Computed values

The (110) surface of BeH(BH4) (space group I-4) was studied in r²SCAN, where its ionization potential equals 7.90 eV.
AlPdLa3S7 (space group P6_3) (double counting: following, bands: pbesol, kelvin: 600) was studied in PBEsol+DMFT at 600 K, paramagnetic, where its gap of the paramagnet by DMFT equals 0.0 eV, its mass enhancement by DMFT equals 1.10, its electronic heat capacity coefficient γ by DMFT, per formula unit equals 4.5 mJ/(mol K²), its paramagnet's largest lasting local moment along one axis by DMFT equals 0.11 μB and its largest instantaneous local moment along one axis by DMFT equals 0.86 μB.
SrMnVO5 (space group C2/c) was studied in r²SCAN+U, where its theoretical band gap equals 1.79 eV.
Within r²SCAN, the (111) surface of NiAg2F4 (space group Pbam) is found to have a surface energy of 0.55 J/m².
Cs4Mn3AsF15 (space group Cmcm) was studied in r²SCAN+U, where its energy of formation equals -2.83 eV per atom.
Within r²SCAN+rVV10, FeNaSe2 (space group C2/c) is found to have a volume of 23.9 Å³ per atom.
CoBi2Te5 (space group C2/m) was studied in r²SCAN+rVV10, where its density equals 7.69 g/cm³, its energy above competing phases equals 170 meV/atom, its cohesive energy equals 2.89 eV/atom and its states at Fermi level equals 0.30 per eV per atom.
CrPoI (space group C2/m) was studied in HSE, where its theoretical band gap equals 0.93 eV.